Computed values

* cyclo[CH(CH₂CH₃)CH₂CH₂CH₂CH₂](a) → cyclo[C(CH₂CH₃)CH₂CH₂CH₂CH₂](a) + H(a) step on a Ni₂Al₃(10-11) slab with Al termination: r2SCAN+rVV10//rev-vdW-DF2 (remark: the same calculation in rev-vdW-DF2 missed its lab check) ETS − EIS, with the adsorbed reactant as initial state 1.62 eV, saddle-point energy with respect to the gaseous reactant 1.05 eV
* N diffusion along the Σ11 (332)[1-10] symmetric tilt grain boundary in bcc Ta: r2SCAN (remark: this method missed its lab check) segregation energy referenced to the solute's lowest-energy site in bulk Ta (negative values favor segregation) -0.49 eV
* short-circuited Rh/o-Hf₀.₅Zr₀.₅O₂/Rh heterostructure (polar Pca2_1 phase, all layers (111)-oriented), 6 cation planes thick, ordered alloy, fcc Rh strained to fit the film, abrupt single-domain model, polarization counted from cubic fluorite, with 1/2 F added for each outermost cation at its top interface, polarized toward the top interface: RPBE on r2SCAN+rVV10 geometries (remark: not checked against measurements; rough, as the potential in the film isn't linear; the film became distorted at an interface) out-of-plane electric field E_film (negative if opposed to the polarization P) 1.6 MV/cm
* Ti at the Cu(111)/Ta-terminated rock-salt TaN(111) coincidence interface, one impurity atom per 0.72 nm², near-coincidence match of 13:9 surface cells, in-plane rotation 13.9°, misfit accommodated by straining TaN -2.3% and -2.3%: RPBE (remark: not checked against measurements; an idealized interface, with no sites tried inside the TaN; the partner has distorted) segregation energy at the preferred site with respect to the substitutional position in bulk Cu (negative = exothermic) -0.44 eV
* uncoated rutile-phase SnO₂(110), ordered monolayer of the carboxylic acid C13H10O2 (R-COOH → RCOO* + H*, R = biphenyl-4-yl, H* on a surface anion), grafting density 2.33 molecules/nm², 1 per simulation cell: r2SCAN+rVV10 on rev-vdW-DF2 geometries (remark: this kind of calculation missed its lab check; sensitive to the slab's thickness; such changes were mostly too negative) work function change upon coating (vacuum level shift, no band bending) -2.04 eV
* diamond (C), nitrogen-vacancy (NV) center (V_C–N_C), net magnetization 1 μB (q = 0), 2 μB (q = -1): HSE06 (remark: may be a broken-symmetry spin state) mass-weighted atomic displacement between the relaxed 0 and -1 charge states 0.34 amu^½ Å, largest atom displacement on changing charge state, 0/-1 0.05 Å
* otherwise H-covered 3C-SiC(001)-2×1, reaction H(g) + NH2* → NH* + H2(g) (abstraction by a radical) at a surface Si atom, a neighbouring Si bears H, 1.52 nm² cell: RPBE//r2SCAN+rVV10 (remark: r2SCAN+rVV10 missed its lab check on barriers) apparent activation energy (TS relative to the separated reactants) 0.28 eV, energy barrier of the reverse surface reaction, from adsorbed products 0.62 eV
* zircon-type HfO₄Si, Si-Si pair (Si_Hf–Si_Hf), charge -2, atom: O with 2 Si at 1.59 to 1.62 Å, 1.6 Å from the defect: r2SCAN ΔSCF (remark: such values missed their lab check) O 1s core-level shift relative to the perfect crystal -0.40 eV, initial-state component of the oxygen 1s XPS chemical shift, referenced to the defect-free host -0.79 eV, final-state contribution to the O 1s core-level shift relative to the perfect crystal 0.39 eV
* amorphous In-Zn-O with In:Zn = 1:5, O atom (neighbours Zn at 1.91 Å (which has 4 O), Zn at 1.92 Å (4 O), Zn at 2.10 Å (5 O), In at 2.18 Å (6 O)), defect-free quenched configuration #4, spectral broadening 1 eV, measured ZnO peak used as the energy calibration standard: r2SCAN with half a core hole (remark: such values missed their lab check; a learned potential made the glass) leading-edge position of the O K-edge XAS at σ_abs = 0.25 Mb 531.91 eV, intensity-weighted mean energy of the O K-edge absorption (528–548 eV) 538.74 eV, 1st peak energy in O K-XANES (of 3 peaks) 535.7 eV, position of the 2nd of 3 oxygen K-edge absorption peaks 539.6 eV, O K-edge XANES peak position (peak 3 of 3) 542.1 eV
* anatase TiO2 (space group I41/amd), N on O's site, net spin 2 μB at charge +3 and 1 μB at charge +2, in a metastable form at charge +3: DD-r2SCAN + one-dimensional multiphonon theory with HSE06 coupling (remark: one charge is never the lowest (negative U); one vibration describes it poorly; the host also self-traps holes; such values missed their lab check badly, and real capture can be far faster) hole capture cross-section σp at 300 K via direct multiphonon emission, defect charge q = +2 before capture 4.3e-17 cm²
* bare hexagonal La2O3(0001), ordered monolayer of the sulfonic acid C6H6O3S (R-SO3H → RSO3* + H*, R = phenyl, H* on a surface anion), 4.99 molecules per nm², 2 per cell: rev-vdW-DF2 (remark: includes a rearrangement of the surface) mean molecule–substrate bond count 4.5 per molecule, average adsorbate–substrate bond length d(O–La) 2.77 Å
* a shorted capacitor of polar (Pca21) Hf0.5Zr0.5O2 (001) between Ti-ended TiN(111) electrodes, 8 cation planes thick, ordered alloy, rock-salt TiN strained to fit the film, abrupt single-domain model, polarization counted from cubic fluorite, with 1 O removed for each outermost cation at its top interface, polarized away from the top interface: PBEsol with a finer k-mesh on r2SCAN+rVV10 geometries (remark: the same calculation in HSE06 missed its lab check; the film became distorted at an interface) Schottky barrier for electrons ΦBn (P toward the contact) 0.35 eV
* an As dangling bond (backed by two Ga and one As) with added F near the interface of Al2O3 on As-terminated GaAs(001), 1.2 Å into the GaAs from interface 2, the lower As-terminated (001) face of GaAs against Al2O3: HSE06 (remark: one site in one model; the site was built around H, so may be tight; a lower structure may be missing; the passivant doesn't stay bonded at the defect; the defect moves or rebonds away from this site; not checked against measurements) fluorine binding energy relative to the interstitial 8.9 Å inside GaAs, with the Fermi level at the valence band maximum of GaAs (positive if bound) 1.61 eV
* amorphous phase of In-Ga-Zn-O with 2:1:3 cation stoichiometry, O atom (bonded to 1 In and 3 Zn; to 4 Zn without the defect; 3.04 Å from the defect) at an O vacancy holding two H (charge 0; as two H on metals; the missing O was bonded to 1 Ga and 3 Zn; nearest metals Zn at 1.9 Å, Zn at 2.0 Å, Zn at 2.5 Å, Ga at 3.2 Å and Zn at 3.3 Å): r2SCAN (remark: not checked against measurements; a learned potential made the glass; with the core hole its sign may differ) initial-state chemical shift of the O 1s binding energy from its mean in the defect-free film -0.42 eV, initial-state ΔBE(O 1s) vs. the same atom without the defect -0.21 eV
* protolytic elimination of HBr from Ta(CH₃O)Br₄ + CH₃OH to form Ta(CH₃O)₂Br₃ in the gas phase: ωB97X-D3(BJ) new Ta–O bond length in the first product 1.86 Å, MBO of the newly formed Ta–O bond in product 1 1.23, Hirshfeld partial charge on the Ta atom of the first product 0.62 e, r_H–Br (new bond in product 2) 1.42 Å, Mayer bond order between the newly bonded H and Br atoms in the second product 0.99
* AlN, Pd on the Al site (Pd_Al), charge -2, spin 1/2, about Cs symmetry, nucleus: N with 3 Al at 1.79 to 1.82 Å and 1 Pd at 2.20 Å, 2.2 Å from the atom with the most spin, mean of 2 alike: r2SCAN on HSE06 geometries CQ(¹⁴N) 1.01 MHz, net unpaired spin inside the atomic Voronoi polyhedron 0.057 electrons
* beta-Ga2O3 (space group C2/m), Na on Ga's site, on the Ga site with 6 O neighbours at a mean 2.00 Å, net spin 2 μB at charge +2 and 1 μB at charge +1: DD-r2SCAN trap level Et − Ev (2+/+) 1.30 eV, trap depth Ec − Et (2+/+) 4.25 eV
* monoclinic HfO₂ (space group P2₁/c), Nb on the Hf site (Nb_Hf), charge 0, spin 1/2, about C1 symmetry, nucleus: Nb with 7 O at 2.00 to 2.26 Å, part of the defect and with the most spin: PBEsol on HSE06 geometries (remark: transition-metal guests' couplings missed their lab check; the orbital term is left out, and may be large) anisotropic hyperfine constant b of ⁹³Nb (A∥ = a + 2b) 99.4 MHz
* EtSH adsorbed on hydroxylated monoclinic ZrO2(-111), with 2.3 terminal OH, 2.3 bridging OH and 2.3 H2O per nm², coverage 0.75 per nm², intact: r2SCAN+rVV10 shortest bond from adsorbate S to surface Zr 2.89 Å
* the reaction HCOOH* → HCO* + OH* on Ir(111) precovered with 7.8 Cl per nm², 1.03 nm² cell: RPBE//rev-vdW-DF2 (remark: the layer rearranges into a higher form than its reference, and a lower one may exist; the search may have missed a lower arrangement of the layer) ETS − EIS, with the adsorbed reactant as initial state 2.16 eV, activation energy of the reverse reaction from the separately adsorbed products 0.65 eV, saddle-point energy with respect to the gaseous reactant 2.22 eV
* amorphous In-Ga-Zn oxide (In:Ga:Zn = 1:2:1), Zn atom (neighbours O at 1.82, 1.88 and 1.94 Å; nearest metal Ga at 2.72 Å; 3.38 Å from the defect) at an O vacancy (charge +2; the missing O was bonded to 1 In, 1 Ga and 2 Zn; nearest metals Ga at 2.5 Å, In at 2.6 Å, Zn at 2.6 Å, Zn at 3.4 Å and Ga at 3.5 Å): HSE06 ΔSCF on r2SCAN geometries (remark: not checked against measurements; a learned potential made the glass; without the cell's charged background, about 0.2 eV higher per unit of positive charge) zinc 2p core-level binding energy minus its mean value in the film without defects 1.15 eV
* OH-terminated α-Al₂O₃(0001) with 15.3 bridging OH per nm², one impact of a neutral 25 eV Ar atom, normal incidence, aimed 0.1 Å from the highest Al atom, on a line passing 1.63 Å from H 0.8 Å above the top and 1.67 Å from H 0.8 Å above the top, slab at 0 K, at the moment of greatest force on the projectile: PBEsol on r2SCAN geometries (remark: not checked against measurements; one trajectory, not a mean) potential energy V (zero for the slab at rest with the projectile far away) 13.66 eV
* rutile TiO₂ supercell (16 formula units) with 1 Zn and 2 Sb substituting for Ti atoms, lowest-energy configuration found, relaxed to zero stress, space group P1, parent rutile axes with a ≤ b: PBEsol (remark: the same calculation in r2SCAN+rVV10 missed its lab check; the rutile cell can't hold a distortion that may lower it; functionals disagree on whether it's polar; the cell is polar, so this may be a frozen ferroelectric's response; undoped rutile TiO2 comes out much too soft) a-axis soft-mode frequency 74 cm⁻¹, b-axis soft-mode frequency 74 cm⁻¹, soft-mode frequency along the c axis 51 cm⁻¹, fraction of the a-axis ionic permittivity due to the soft mode 0.18, fractional soft-mode contribution to ε_ion along b 0.22, fraction of the c-axis ionic permittivity due to the soft mode 0.67
* single Zr adatom on the Pd(100) surface: transition-state theory on r2SCAN+rVV10 with PBEsol's prefactor (remark: this method missed its lab check on barriers; the slab's magnetism may be an artefact) hopping rate per path in the easiest direction at 25 °C 1.7e-09 s⁻¹, hopping rate per path in the easiest direction at 100 °C 3.2e-05 s⁻¹, hopping rate per path in the easiest direction at 250 °C 2.3 s⁻¹, hopping rate per path in the easiest direction at 400 °C 1200 s⁻¹